Calculations on germanium (100)-(2×1) with a single chlorine on each dimer atom, after 3.1 Cl per nm² are replaced by fluorine (1.28 nm² cell) with r2SCAN+rVV10 (remark: from a provisional projection) yield a mean F-Ge ICOHP (added F bonded to 1 Ge) of -7.05 eV and a mean F-Ge bond order ICOBI (added F bonded to 1 Ge) of 0.70.